PBEsol predicts that Pt4Ni5 in I4/mmm has a density of states within about 0.2 eV of the Fermi energy of 1.672 states/eV per atom, a spin polarization near the Fermi level of -50.98 % and a maximum spin magnetic moment on a single atom of 0.731 μB.
HSE06 gives AsNb9O25 in P4/n (-3% uniaxial strain along [110]) (remark: doubtful) an electron effective mass of 1.21 m_e.